DFT results

| Formula | Case | Theory | Remark | Result |
|---|---|---|---|---|
| amorphous In-Ga-Zn-O (In:Ga:Zn = 3:2:1) | In atom (bonded to 4 O; to 6 O without the defect; 3.55 Å from the defect) at an O vacancy (charge +2; the missing O was bonded to 1 In and 2 Ga; nearest metals Ga at 1.9 Å, Ga at 2.1 Å, In at 2.1 Å, In at 3.3 Å and Ga at 3.5 Å) | r2SCAN | such values missed their lab check, which had only other elements; a learned potential made the glass; includes a lasting rearrangement of the glass; the sign means little, as η is near 1 | ¹¹⁵In quadrupolar coupling constant C_Q -346 MHz; electric field gradient asymmetry parameter 0.99 |
| amorphous In-Ga oxide (In:Ga = 2:1) | In atom (bonded to 7 O; to 6 O without the defect; 3.50 Å from the defect) at interstitial H (charge -1; as a hydroxyl; nearest metals In at 2.5 Å, Ga at 2.7 Å, In at 2.8 Å, In at 2.8 Å and Ga at 2.9 Å) | HSE06 on r2SCAN geometries | such values missed their lab check, which had only other elements; a learned potential made the glass; it may ionize in a larger cell; metals trap two of the electrons, and in HSE06 such forms are almost never as stable as charge +1; includes a lasting rearrangement of the glass | ¹¹⁵In quadrupolar coupling constant C_Q 181 MHz |
| amorphous In-Zn oxide (In:Zn = 2:1) | In atom (bonded to 5 O; 3.43 Å from the defect) at an O vacancy holding one H (charge -1; as H on metal; the missing O was bonded to 2 In and 1 Zn; nearest metals In at 1.4 Å, In at 2.0 Å, Zn at 3.1 Å, Zn at 3.2 Å and In at 3.7 Å) | HSE06 on r2SCAN geometries | such values missed their lab check, which had only other elements; a learned potential made the glass; metals trap two of the electrons, and in HSE06 such forms are almost never as stable as charge +1; includes a lasting rearrangement of the glass; the sign means little, as η is near 1 | ¹¹⁵In quadrupolar coupling constant C_Q -221 MHz |
| amorphous In-Zn oxide (In:Zn = 5:1) | In atom (bonded to 6 O at 2.10 to 2.42 Å), defect-free, quenched sample 5 | LAK on r2SCAN geometries | such values missed their lab check, which had only other elements; a learned potential made the glass; the sign means little, as η is near 1 | ¹¹⁵In quadrupolar coupling constant C_Q 173 MHz |
| amorphous In2O3 | In atom (bonded to 5 O at 2.03 to 2.37 Å), defect-free, quenched sample 6 | r2SCAN with semicore states | such values missed their lab check, which had only other elements; a learned potential made the glass | ¹¹⁵In quadrupolar coupling constant C_Q -375 MHz |